{"compound": "ceria (CeO2)", "space_group": "Fm-3m", "system": "Li_Ce center", "method": "DD-RSH-CAM", "remark": "a further charge may be stable", "highest stable charge state [e]": 1, "lowest stable charge state [e]": -3}
{"compound": "amorphous In-Ga-Zn-O (In:Ga:Zn = 2:3:1)", "system": "In atom (bonded to 6 O; 3.77 Å from the defect) at interstitial H (charge +1; as a hydroxyl; nearest metals Zn at 2.5 Å, In at 2.7 Å, Zn at 2.7 Å, In at 2.8 Å and Ga at 3.1 Å)", "method": "HSE06 on r²SCAN geometries", "remark": "such values missed their lab check, which had only other elements; a learned potential made the glass; includes a lasting rearrangement of the glass", "quadrupole coupling constant C_Q of ¹¹⁵In [MHz]": -257}
{"compound": "HCl-induced splitting of ScCl2(H2O)-NHSc(OH)2(H2O) (ScN model cluster) at its Sc–N bond under aqueous conditions", "system": "reactants plus 3 explicit H2O, preformed etchant complex conc. 1 M, incoming group attaches to the metal first", "method": "PBE0-D3(BJ)/SMD//B3LYP-D4", "remark": "this method missed its lab check; the change with temperature is unreliable; the metal has fewer neighbors than in many solids, so may react far more easily than its film; the metal may hold too few waters; ωB97M-V's barriers on metals are below measured ones; forms with a further bridge, which can be much lower, were left out", "decadic logarithm of the Eyring–Polanyi rate per bond in s⁻¹ at 80 °C with the pre-formed etchant complex at 1 mol dm⁻³": 3.7}
{"compound": "hexagonal La2O3", "system": "Sr_La-V_O, charge 0, spin 1/2, on the O site with 6 La at a mean 2.73 Å, about Cs symmetry, nucleus: La with 7 O at 2.35 to 2.73 Å, 5.52 Å from the atom with the most spin", "method": "DFT-HSE06", "remark": "the isotropic part lacks core polarization", "lanthanum-139 principal hyperfine constant closest to zero [MHz]": 9.73, "middle eigenvalue of the ¹³⁹La hyperfine interaction tensor (ordered by absolute value) [MHz]": 9.79, "lanthanum-139 principal hyperfine constant Azz (largest in magnitude) [MHz]": 10.2}
{"compound": "an extra Li atom in amorphous TaB2", "system": "relaxed from the largest voids, mean over sites", "method": "DFT-r2SCAN", "remark": "this method missed its lab check; a learned potential made the glass; other atoms move most in some hops; the glass settled further at some sites; single hops understate the barrier to diffusion", "minimum single-hop barrier [eV]": 2.36, "insertion energy at the transition state of the easiest hop, with respect to bulk Li [eV]": 2.21}
{"compound": "RuCp2 adsorbed on β-Si3N4(0001) with 6.0 Cl and 6.0 NH per nm²", "system": "molecular adsorption, coverage 0.67 nm⁻²", "method": "r²SCAN+rVV10", "adsorbate net charge from Bader analysis [e]": 0.00, "E_vac(after adsorption) − E_vac(before adsorption) [eV]": -0.10}
{"compound": "parallel bilayer of GaSe-type AlS in AbbA BccB stacking", "system": "anion positions in capital letters, lowest atomic plane first", "method": "DFT (LDA)", "remark": "not checked against measurements", "energy of the valence band top measured from the vacuum level above [eV]": -6.180, "conduction band edge Ec relative to the vacuum level on the upper side [eV]": -4.468}
{"compound": "a-InZnO (In:Zn = 1:3)", "system": "Zn atom (with a share of the trapped electrons; neighbours O at 1.93 and 2.05 Å; nearest metal Zn at 2.37 Å; 1.65 Å from the defect) at an O vacancy with one H 3.2 Å away (charge -1; as H on metal; the missing O was bonded to 4 Zn; the metals nearest to the vacant site are Zn at 1.5 Å, Zn at 1.6 Å, Zn at 2.0 Å, Zn at 2.7 Å and Zn at 3.2 Å)", "method": "r²SCAN ΔSCF", "remark": "not checked against measurements; a learned potential made the glass; it may ionize in a larger cell; metals trap two of the electrons, and in HSE06 such forms are almost never as stable as charge +1; without the cell's charged background, about 0.2 eV higher per unit of positive charge", "XPS chemical shift ΔEb of the Zn 2p level relative to its mean in the defect-free film [eV]": 0.26}